At the DFT (r2SCAN) level, the (10-11) surface of ReOs in P-6m2 shows an E<sub>surf</sub> of 3.76 J m-2.
According to DFT (r2SCAN), the (101) surface of La3SbO7 in Cmcm has an E<sub>surf</sub> of 0.98 J m-2.
According to DFT (r2SCAN), the (01-12) surface of Ga2Ti5N3 in R-3m has an E<sub>surf</sub> of 1.71 J m-2.
According to DFT (r2SCAN), a (010)-oriented surface of Ti<sub>5</sub>Ir in No. 65 has an E<sub>surf</sub> of 2.12 J m-2.
At the DFT (PBEsol) level, a (101)-oriented surface of Ni<sub>2</sub>B (dinickel boride) in No. 140 (nonmagnetic calculation) shows an E<sub>surf</sub> of 2.67 J m-2.
At the DFT (r2SCAN) level, a (10-11)-oriented surface of Zn<sub>18</sub>TaW<sub>17</sub>N<sub>36</sub> in No. 187 shows an E<sub>surf</sub> of 2.32 J m-2.
At the DFT (r2SCAN) level, a (141)-oriented surface of Ba<sub>2</sub>InGaO<sub>5</sub> in No. 74 (remark: may be polar) shows an E<sub>surf</sub> of 1.13 J m-2.
According to DFT (r2SCAN), the (100) surface of Zr7TaN8 in Fm-3m has an E<sub>surf</sub> of 1.58 J m-2.